With GGA-PBEsol, we obtain for MnCuNi2Al4 [P4/mmm] a bulk modulus of 147 GPa.
Calculations on MnNi₃Se₂S₂ [Cmm2, no. 35] with r²SCAN yield a volume of 17.7 Å³ per atom.
With mBJ, we obtain for V₂CoIrSi₂ [P4̄m2, no. 115] (remark: doubtful) a mean electron mass of 0.38 electron masses.
Calculations on Ba4Pt2AuZn [P-6m2] (+2.4% biaxial strain in the (11-20) plane) with GGA-PBEsol yield a density of states within about 0.2 eV of the Fermi level of 0.742 states/eV per atom.
Calculations on Sr2Mn3Sb2O2 [I4/mmm] (no spin) with MS-PBEl yield a density of states within about 0.4 eV of the Fermi level of 0.965 states/eV per atom.
Calculations on Cr₂TiTe₂Se₂ [Cm, no. 8] (-1% axial strain in the [100] direction) with r²SCAN yield a density of states within about 0.2 eV of the Fermi level of 0.314 states/eV per atom, a spin polarisation near the Fermi level of 48.18 % and a largest spin moment on one atom of 3.220 μB.
With TASK, we obtain for MgGeAs2 [I-42d] a calculated smallest direct gap of 1.931 eV.
Calculations on Pt₄Cu₃Sn [I4/mmm, no. 139] with GGA-PBEsol yield an energy of formation of -0.28 eV per atom.
With LDA (VWN), we obtain for Ti₂VSi₃ [Amm2, no. 38] (+1% biaxial strain parallel to (010), zero out-of-plane strain) a density of states within about 0.2 eV of the Fermi level of 0.676 states/eV per atom.
With GGA-PBEsol, we obtain for Ni₂SbPO₈ [Imm2, no. 44] a net moment of 0.17 μB per atom.
Calculations on Hf2GaN [P63/mmc] with HSE (remark: without LO-TO splitting) yield a top optical phonon of 548 cm⁻¹.
Calculations on W₂B₃ [Imm2, no. 44] (+1% isotropic strain within the (100) plane) with SevenNet-0 (machine-learned potential) yield a volume of 10.1 Å³ per atom.
With r²SCAN, we obtain for Ba₄Ta₂O₉ [P6₃/m, no. 176] (uniaxial ε_[11̄00] = +2.4%, ε⊥ = 0) a mean distance to the nearest neighbour of 2.159 Å, a shortest distance from Ta to its first shell of neighbours of 1.896 Å and a longest distance from Ta to its first shell of neighbours of 1.900 Å.
Calculations on TaPt2Ni [I-4m2] with rev-vdW-DF2 yield a density of states within about 0.2 eV of the Fermi level of 0.397 states/eV per atom, a mean Fermi velocity of 4.680 10⁵ m/s and an energy relative to the Pmmn structure of 65.61 meV/atom.
Calculations on BaNiCu2 [R3m] with r²SCAN yield a volume of 20.5 Å³ per atom.
Calculations on Na₂Li₂CaBi₂ [R3̄m, no. 166] with SCAN+rVV10 yield a volume of 26.0 Å³ per atom.
With SevenNet-l3i5 (machine-learned potential), we obtain for ZrMoNi₂Ge₄ [P4mm, no. 99] (remark: doubtful: it relaxed to a cell whose proportions differ from the given one's by over 8%) an energy of formation of -0.44 eV per atom.
With optB86b-vdW, we obtain for LaRhH₆ [R3̄m, no. 166] a volume of 9.0 Å³ per atom.
Calculations on Ta₃Pd₂PtIn₃ [P6̄2m, no. 189] with HSE yield a calculated band gap of 0.00 eV.
With GGA-PBEsol, we obtain for Ca₂RuAg₃O₆ [C2/m, no. 12] a density of states within about 0.4 eV of the Fermi level of 0.261 states/eV per atom, a spin polarisation near the Fermi level of 35.51 % and a largest spin moment on one atom of 1.396 μB.
With GGA-PBEsol, we obtain for Ga₂Al₂N₃P [Cm, no. 8] (-1% axial strain in the [001] direction) a volume of 12.9 Å³ per atom.
Calculations on SrLaCu2Ge12 [I4/mmm] with r²SCAN yield a density of states within about 0.4 eV of the Fermi level of 0.380 states/eV per atom.
Calculations on double perovskite Sr₂CrNbO₆ (alternating spin-up and spin-down (001) planes) with mTASK yield a net moment of 0.00 μB per atom.
Calculations on ZnS [P3m1, no. 156] (+2% biaxial strain parallel to (101̄0), zero out-of-plane strain) with GGA-PBEsol yield a calculated band gap of 1.86 eV. In experiments on unstrained ZnS (phase not stated), the band gap is 3.67 eV (direct).